Computed values

Compound & Space group & Method & Result \\
\hline
Sr2Nb5O9 & P4/mmm & r2SCAN & unscreened plasma energy of free electrons 3.09 eV; least unscreened plasma energy over polarisations 1.33 eV; lowest plasmon 13.32 eV; interband onset 0.53 eV; sunlight absorbed by an opaque piece 61 %; daylight through a 10 nm film 50 % \\
TaVMo & P4/nmm & r2SCAN & interband ε2 (0.5 eV) 69; interband ε2 (0.75 eV) 42; interband ε2 (1 eV) 46; interband ε2 (1.25 eV) 35; interband ε2 (1.5 eV) 28; interband ε2 (2 eV) 27 \\